1. Sc₂CoB₆ (space group Pbam, No. 55): DFT (r2SCAN) d(log moment)/d(log volume) 2.92, bulk modulus 203 GPa
2. Mn₃AlC₂ (space group P6₃/mmc, No. 194): DFT (r2SCAN) d(log moment)/d(log volume) 1.00, bulk modulus 176 GPa